Calculated properties

Formula & Case & Functional & Remark & Coulomb screening function at an internuclear distance of 0.05 Å & Coulomb screening function at an internuclear distance of 0.07 Å & Coulomb screening function at an internuclear distance of 0.1 Å & Coulomb screening function at an internuclear distance of 0.125 Å & Coulomb screening function at an internuclear distance of 0.15 Å & Coulomb screening function at an internuclear distance of 0.2 Å \\
\hline
free pair of neutral lithium and oxygen atoms & lowest-energy state found, ratio of the interatomic potential to the unscreened nuclear repulsion & scalar-relativistic r2SCAN & not checked against measurements & 0.738 & 0.665 & 0.577 & 0.516 & 0.461 & 0.365 \\